GGA-PBEsol predicts that ZrGeSb (No. 129) (remark: without LO-TO splitting) has a top optical phonon of 222 cm⁻¹.

GGA-PBEsol gives Fr6H2BrCl3 (No. 8) ((100) biaxial strain, ε = +3%) (remark: without LO-TO splitting) a top optical phonon of 512 cm⁻¹.

r2SCAN meta-GGA gives Na2LaTlI6 (No. 146) (at p = 3 GPa) (remark: without LO-TO splitting) a top optical phonon of 186 cm⁻¹.

rVV10 predicts that PNO2F6 (Cmmm) (at 1 GPa) (remark: without LO-TO splitting) has a top optical phonon of 2324 cm⁻¹.

GGA-PBEsol predicts that C5Si3 (No. 38) (remark: without LO-TO splitting) has a top optical phonon of 962 cm⁻¹.

MACE-MPA-0 (machine-learned potential) predicts that tetragonal barium metaplumbate (under biaxial strain of +2% in the (100) plane, other dimensions fixed) (remark: without LO-TO splitting) has a top optical phonon of 570 cm⁻¹.

HSE06 hybrid DFT predicts that YIrSi3 (I4mm) (remark: without LO-TO splitting) has a top optical phonon of 434 cm⁻¹.

DFT-LDA predicts that Ca4SiGe (R-3m) (remark: without LO-TO splitting) has a top optical phonon of 238 cm⁻¹.

r2SCAN meta-GGA predicts that Sr2BaBN3 (P4/mmm) (remark: without LO-TO splitting) has a top optical phonon of 1678 cm⁻¹.

GGA-PBEsol gives SrMgAu2Zn2 (No. 164) (remark: without LO-TO splitting) a top optical phonon of 222 cm⁻¹.

MACE-MPA-0 (machine-learned potential) predicts that Pb2AlTaO6 (R-3) (remark: without LO-TO splitting) has a top optical phonon of 765 cm⁻¹.

MACE-MPA-0 (machine-learned potential) predicts that Zn4VPN6 (No. 8) (remark: without LO-TO splitting) has a top optical phonon of 814 cm⁻¹.

GGA-PBEsol predicts that Au2AgZn (No. 123) (at p = 16 GPa) (remark: without LO-TO splitting) has a top optical phonon of 220 cm⁻¹.

GGA-PBEsol predicts that YSc2Pd3 (No. 123) (remark: without LO-TO splitting) has a top optical phonon of 257 cm⁻¹.

HSE06 hybrid DFT predicts that Sc6SiGeC2 (No. 225) (under biaxial strain of +1.6% in the (001) plane, other dimensions fixed) (remark: without LO-TO splitting) has a top optical phonon of 600 cm⁻¹.

GGA-PBEsol predicts that Ti3VCN (Imm2) (remark: without LO-TO splitting) has a top optical phonon of 770 cm⁻¹.

r2SCAN meta-GGA predicts that 2H-barium nickelate (remark: without LO-TO splitting) has a top optical phonon of 648 cm⁻¹.

r2SCAN meta-GGA gives V2Co3 (No. 139) (remark: without LO-TO splitting) a top optical phonon of 295 cm⁻¹.

GGA-PBEsol gives In3Al2As5 (No. 160) (at p = 2 GPa) (remark: without LO-TO splitting) a top optical phonon of 370 cm⁻¹.

MACE-MPA-0 (machine-learned potential) predicts that SrHg2In2 (No. 139) (remark: without LO-TO splitting) has a top optical phonon of 113 cm⁻¹.

r2SCAN meta-GGA predicts that Li2NbPO6 (No. 148) (remark: without LO-TO splitting) has a top optical phonon of 930 cm⁻¹.

r2SCAN meta-GGA gives La5Ag (P4/mmm) (+1% biaxial strain in the (110) plane) (remark: without LO-TO splitting) a top optical phonon of 94 cm⁻¹.

rVV10 predicts that SnGeSe4 (C2/m) (+0.75% biaxial strain in the (100) plane) (remark: without LO-TO splitting) has a top optical phonon of 228 cm⁻¹.

PET-OMat-S (machine-learned potential) predicts that V2IrC (No. 160) (uniaxially strained by -0.5% along [11-20]) (remark: without LO-TO splitting) has a top optical phonon of 725 cm⁻¹.

r2SCAN meta-GGA gives IrPt2Cu (No. 47) (remark: without LO-TO splitting) a top optical phonon of 196 cm⁻¹.

rVV10 predicts that SnIn4S7 (No. 164) (remark: without LO-TO splitting) has a top optical phonon of 268 cm⁻¹.

GGA-PBEsol predicts that Sc2SeS (R3m) (remark: without LO-TO splitting) has a top optical phonon of 303 cm⁻¹.

r2SCAN meta-GGA gives RbSnSb (No. 160) (remark: without LO-TO splitting) a top optical phonon of 175 cm⁻¹.

GGA-PBEsol predicts that MgCdZnTe2Se (No. 5) (remark: without LO-TO splitting) has a top optical phonon of 290 cm⁻¹.

HSE06 hybrid DFT predicts that Cd5ZnSSe5 (No. 146) (remark: without LO-TO splitting) has a top optical phonon of 268 cm⁻¹.

r2SCAN meta-GGA predicts that M'-lutetium tantalate (remark: without LO-TO splitting) has a top optical phonon of 822 cm⁻¹.

r2SCAN meta-GGA predicts that TiIrCu (No. 63) (same cell size and shape as ZrIrCu) (remark: without LO-TO splitting) has a top optical phonon of 223 cm⁻¹.